Calculated properties

monoclinic Rh8RuOs in P2/m, No. 10, -3% biaxial strain in the (100) plane by hybrid DFT (HSE06) (remark: doubtful: the average over energy may be far from the value at the Fermi level itself, and can even change the other way) -> N(E) within ~0.2 eV of EF 0.802 states/eV per atom
orthorhombic Al3NiTi2 in Cmmm, No. 65 by DFT-PBEsol -> N(E) within ~0.2 eV of EF 0.771 states/eV per atom
tetragonal Au3RhTiHf in P4mm, No. 99 by DFT-PBEsol -> N(E) within ~0.2 eV of EF 0.727 states/eV per atom
rhombohedral GaZnAu2Y4 in R-3m, No. 166 by DFT (LDA) -> N(E) within ~0.2 eV of EF 0.827 states/eV per atom